## HfTaSi, (100) film, about 11 Å thick (on the ordered crystal's own axes), with Mo for the outermost Ta
DFT (PBEsol) results
density of states within about 0.2 eV of the Fermi level: 0.662 states/eV per atom

## hafnium zirconium tin sulfide HfZrSnS6 (R3), freestanding sheet, 2-layer
rVV10 results
ionization energy: 6.8 eV

## magnesium cadmium zinc oxide MgCd2ZnO4 (Cm)
HSE06 hybrid DFT results
formation energy: -1.5 eV/atom

## HfSnO4 (P2/c), (010) surface, 11.5 Å film
DFT (PBEsol) results
calculated band gap: 2.7 eV

## InSbSe3 (P3m1), freestanding sheet, 2-layer
N12-SX results
remark: doubtful
electron affinity: 4.1 eV

## Mn-Fe-Co compound MnFeCo2 (P4/mmm), Ru_Fe, substitution level 1/8
r2SCAN meta-GGA results
remark: doubtful: two programs disagree under PBEsol
net spin moment of the cell: 72.28 μB

## Sc4Zn3Al (R-3m), neutral Sc-on-Zn antisite (site 1 of 2), 32-atom cell
vdW-DF-C09 results
density of states within about 0.4 eV of the Fermi level: 0.937 states/eV per atom

## Ag-In-Bi compound Ag2In3Bi (Fmm2)
HSE06 hybrid DFT results
remark: doubtful: it includes the strain energy of another functional's geometry
formation energy: 0.0 eV/atom

## NiCuAl3 (R3m), (11-20) surface, 8.3 Å film
DFT-LDA results
density of states within about 0.2 eV of the Fermi level: 0.478 states/eV per atom

## Pd20Te7 (R-3), Fe substituting for Pd (site 1 of 4), 1 in 20
HSE06 hybrid DFT results
net spin moment of the cell: 4.018 μB
largest spin moment on one atom: 3.393 μB

## Sn4GeSi7 (P1), Al_Sn (site 2 of 4), substitution level 1/12
DFT (PBEsol) results
density of states within about 0.4 eV of the Fermi level: 0.082 states/eV per atom

## La3Pd2Si2N3 (I4/mmm)
HSE06 hybrid DFT results
calculated band gap: 0.0 eV